Al8NiSc2 (P4/mmm, no. 123); vdW-DF3-opt1; DOS within ~0.4 eV of EF: 0.327 states/eV per atom